Simulation summary

Compound, System, Theory, Remark, "C adatom binding energy (gas reference: CH₄ − 2 H₂, exothermic negative) [eV]"
atomic C on the Si/Ti-terminated TiSi(210) surface, "axes b < c < a, 1.0 C atoms/nm², most stable site", r2SCAN+rVV10 on rescaled rev-vdW-DF2 geometries, the same calculation in rev-vdW-DF2 missed its lab check on pure metals, 2.46